First-principles data

With rev-vdW-DF2//r²SCAN+rVV10, we obtain for H2 adsorbed on a full inhibitor layer of hexafluoroacetylacetone (enol) (bound by Hhfac → C5HO2F6* + ½ H2; 2.8 per nm²) on bare TiN(100) slab (1.78 nm² cell) (remark: r2SCAN+rVV10 missed its lab check on layers' densities and losses) a ΔE_ads for the molecularly adsorbed state (negative = stable) of -0.17 eV. Calculations on HfCl4 adsorbed on a full inhibitor layer of 1,2-ethanedithiol (bound by ethanedithiol → C2H5S2* + ½ H2; 6.1 per nm²) on clean (111) surface of copper (1.48 nm² cell) with optB88-vdW//r²SCAN+rVV10 (remark: not checked against measurements) yield a ΔE_ads for the molecularly adsorbed state (negative = stable) of -0.82 eV. With HSE06-D3(BJ)//r²SCAN+rVV10, we obtain for bis(ethylcyclopentadienyl)ruthenium adsorbed on a full inhibitor layer of aniline (bound by aniline → C6H6N* + H*; 1.4 per nm²), less one molecule per cell, on dried amorphous SiO2, with strained, exposed Si and 1.4 free OH per nm² (1.45 nm² cell) (remark: not checked against measurements; crowded by its periodic images; one patch of a glass that a learned potential made; the slab has a lower form) a ΔE_ads for the molecularly adsorbed state (negative = stable) of -1.24 eV. Calculations on tetrakis(dimethylamido)hafnium adsorbed on a full inhibitor layer of butylsilane (bound by SiH3(nBu) → SiC4H10* + H2; 6.3 per nm²) on clean (0001) surface of ruthenium (1.57 nm² cell) with optB88-vdW//r²SCAN+rVV10 (remark: not checked against measurements; the reference layer relaxed to a lower form) yield a ΔE_ads for the molecularly adsorbed state (negative = stable) of -0.87 eV. Calculations on MoCl5 adsorbed on a full inhibitor layer of trimethoxy(propyl)silane (bound by Si(nPr)(OMe)3 → SiC6H15O3* + ½ H2; 1.4 per nm²), less one molecule per cell, on clean (0001) surface of cobalt (1.47 nm² cell) with rev-vdW-DF2//r²SCAN+rVV10 (remark: not checked against measurements; its electronic state is in doubt) yield a ΔE_ads for the molecularly adsorbed state (negative = stable) of -4.26 eV. Calculations on tetraisopropoxohafnium adsorbed on a full inhibitor layer of aniline (bound by aniline → C6H6N* + ½ H2; 2.7 per nm²) on clean (110) surface of tungsten (1.48 nm² cell) with rev-vdW-DF2//r²SCAN+rVV10 (remark: not checked against measurements) yield a ΔE_ads for the molecularly adsorbed state (negative = stable) of -1.17 eV. Calculations on bis(ethylcyclopentadienyl)ruthenium adsorbed on a full inhibitor layer of pinacolborane (bound by HBpin + H* → BC6H12O2* + H2; 1.7 per nm²), less one molecule per cell, on amorphous Si₃N₄ surface with 4.3 NH₂ nm⁻² and 4.3 NH nm⁻² (1.16 nm² cell) with r²SCAN+rVV10 (remark: not checked against measurements; one patch of a glass that a learned potential made; the slab has a lower form) yield a ΔE_ads for the molecularly adsorbed state (negative = stable) of -1.12 eV. Calculations on bis(ethylcyclopentadienyl)ruthenium adsorbed on a full inhibitor layer of (dimethylamino)trimethylsilane (bound by SiMe3(NMe2) + H* → SiC3H9* + C2H7N; 3.1 per nm²), less one molecule per cell, on OH-covered m-HfO₂(1̄11) (terminal hydroxyls: 2.3 nm⁻², bridging hydroxyls: 2.3 nm⁻²) (1.31 nm² cell) with HSE06-D3(BJ)//r²SCAN+rVV10 (remark: not checked against measurements; the reference layer relaxed to a lower form) yield a ΔE_ads for the molecularly adsorbed state (negative = stable) of -0.80 eV.